Calculated properties

formula  symmetry  method  result
Cu2Te2O5Br2  P-4  r²SCAN  bulk modulus 32 GPa
YZn<sub>2</sub>Ga<sub>2</sub>  I4/mmm  r²SCAN  shear modulus G 44.4 GPa; E 114 GPa; Poisson's ratio ν 0.28; volumetric mass density 6.65 g cm⁻³; incompressibility K 85.9 GPa; universal anisotropy index A^U 0.25
C<sub>8</sub>H<sub>7</sub>BrO<sub>3</sub>  C2/c  r2SCAN+rVV10 shifted to the HSE06 gap  n(0) 1.78; high-frequency relative permittivity 3.18; real part of the complex refractive index at 589 nm 1.84; birefringence in the long-wavelength limit 0.302; 589 nm birefringence 0.335; constringence 18
TiPd5  Cmmm  r²SCAN  bare intraband plasma frequency ħω_p 4.20 eV; lowest bare plasma energy over all polarisations 3.74 eV; lowest volume plasmon energy E<sub>p</sub> 8.55 eV; −ε<sub>1</sub>/ε<sub>2</sub> at 633 nm 0.12; solar absorptivity of the opaque material 35 %; luminous transmittance of a 10 nm thick film 11 %
La<sub>2</sub>RhSi<sub>2</sub>  C2/m  r²SCAN  mean imaginary part of the interband dielectric function from 800 to 2500 nm 28
Fe<sub>3</sub>CoNi<sub>2</sub>  Cmmm  r²SCAN  Fe 3d orbital occupancy per atom 6.7; centroid of the occupied Fe 3d PDOS (E<sub>F</sub> = 0) -3.34 eV; Co 3d orbital occupancy per atom 7.8; centroid of the occupied Co 3d PDOS (E<sub>F</sub> = 0) -2.67 eV; Ni 3d orbital occupancy per atom 8.8; centroid of the occupied Ni 3d PDOS (E<sub>F</sub> = 0) -2.57 eV
LiBiZnO4  Imma  r²SCAN  formation energy per atom -1.4 eV per atom
Li<sub>2</sub>SO<sub>4</sub>  Cmcm  r²SCAN  mean Li Bader volume 3.2 Å³; mean S Bader volume 3.4 Å³; mean O Bader volume 14.5 Å³
Sc<sub>6</sub>InAl<sub>5</sub>  Immm  r²SCAN  absorptive part of the interband relative permittivity at 3 eV 13; absorptive part of the interband relative permittivity at 5 eV 5.9
TaNbGaC  P6<sub>3</sub>mc  r²SCAN  plasma frequency ω<sub>p</sub> 4.71 eV; Fermi velocity v<sub>F</sub> (rms) 5.54 ×10⁵ m/s; ρ<sub>0λ</sub> product 13.5 ×10⁻¹⁶ Ω m²; minimum plasma frequency 2.76 eV; plasma frequency along the direction where it is highest 5.43 eV; resistivity–mean free path product along the best axis 10.5 ×10⁻¹⁶ Ω m²
C<sub>6</sub>H<sub>6</sub>ClO<sub>2</sub>PSn  P-1  r2SCAN+rVV10  V<sub>zz</sub>(Sn) -22.3 ×10²¹ V/m²; electric field gradient asymmetry η at the tin nucleus 0.18; V<sub>zz</sub>(P) -2.39 ×10²¹ V/m²; electric field gradient asymmetry η at the phosphorus nucleus 0.32; V<sub>zz</sub>(Cl) 9.59 ×10²¹ V/m²; electric field gradient asymmetry η at the chlorine nucleus 0.15
LaSc<sub>2</sub>Cu<sub>9</sub>  P6<sub>3</sub>/mmc  r²SCAN  absorption cross section per particle volume (C<sub>abs</sub>/V) for a small sphere immersed in water, 400 to 700 nm 23 μm²/μm³; absorption cross section per particle volume (C<sub>abs</sub>/V) for a small sphere immersed in water, 700 to 1350 nm 4.2 μm²/μm³